[GGA-PBEsol] hexagonal Zr5Pb3Sb (space group P63/mcm, #193), Mg_Pb center, 1 in every 12 substituted: density of states within about 0.4 eV of the Fermi level = 0.600 states/eV per atom
[r2SCAN meta-GGA] tetragonal Hf2AgCu (space group P4mm, #99), V_Hf⁰ center (next to 4 Ag, 2 Cu and 8 Hf), 32-atom simulation cell: density of states within about 0.4 eV of the Fermi level = 0.569 states/eV per atom
[r2SCAN meta-GGA] orthorhombic Zr4SiC2 (space group Cmcm, #63), P_C center, 1 in every 8 substituted: density of states within about 0.4 eV of the Fermi level = 0.442 states/eV per atom
[AM05] tetragonal ordered Hf0.5Zr0.5NbSn (space group I4mm, #107), V_Hf⁰ center, 30-atom simulation cell: density of states within about 0.4 eV of the Fermi level = 0.717 states/eV per atom
[r2SCAN meta-GGA] rhombohedral NbV2B6 (space group R-3m, #166): density of states within about 0.4 eV of the Fermi level = 0.419 states/eV per atom, energy of mixing from VB2 and NbB2 in the P6/mmm structure = 35.66 meV/atom
[OFR2] trigonal Hf3SSeTe4 (space group P3m1, #156): density of states within about 0.4 eV of the Fermi level = 0.175 states/eV per atom
[r2SCAN+rVV10] orthorhombic Sr2MnPt7P3 (space group F222, #22), S_P center (4-fold site), 1 in every 6 substituted: density of states within about 0.4 eV of the Fermi level = 0.305 states/eV per atom, spin polarisation near the Fermi level = 11.98 %, net spin moment of the cell = 9.817 μB, largest spin moment on one atom = 4.376 μB
[GGA-PBEsol] tetragonal YNiZnSi2 (space group I-4m2, #119), Zn_i⁰ center, 25-atom simulation cell: density of states within about 0.4 eV of the Fermi level = 0.235 states/eV per atom
[OFR2] orthorhombic HfAgZn14 (space group Amm2, #38): density of states within about 0.4 eV of the Fermi level = 0.296 states/eV per atom
[MS2] trigonal K3ScTa2O9 (space group P-3m1, #164): density of states within about 0.4 eV of the Fermi level = 0.549 states/eV per atom
[r2SCAN meta-GGA] tetragonal Ba2LaAu (space group P4mm, #99), Cd_Au center, 1 in every 8 substituted: density of states within about 0.4 eV of the Fermi level = 1.209 states/eV per atom
[HSE06 hybrid DFT] monoclinic Hf5C4N (space group C2/m, #12), O_i⁰ center, 30-atom simulation cell: density of states within about 0.4 eV of the Fermi level = 0.123 states/eV per atom